Calculated properties

r²SCAN+rVV10 run on NbIr₂ (C2/m, #12), on the lattice of CrIr2 finished: density of states within about 0.2 eV of the Fermi energy = 0.782 states/eV per atom
r2SCAN meta-GGA run on HfTiNbGa (P4mm), on the lattice of HfTiNbSn finished: density of states within about 0.2 eV of the Fermi energy = 1.083 states/eV per atom, ⟨v_F⟩ = 3.219 10⁵ m/s, modulus of rigidity (Hill average) = 35.10 GPa, E_Hill = 92.85 GPa, C11 = 109.6 GPa, C12 = 78.80 GPa